First-principles data

At the r²SCAN level, Pb3HfO8 (Cmmm) (remark: no self-trapped carrier was found) shows an electron self-trapping energy of 0.00 eV.

According to r²SCAN, ZrTe2O8 (C2/m) has a volume of 13.1 Å³/atom.

At the r²SCAN+rVV10 level, ordered Mg0.5Hg0.5Se (Pmn21) shows a shear modulus of 15 GPa and a Young's modulus of 40 GPa.

According to derived from r²SCAN, and from the RPA on the lowest face (on RPBE's orbitals, with r²SCAN's relaxation), TaFeOsAl (F-43m) has a Griffith toughness by the RPA of 1.56 MPa √m.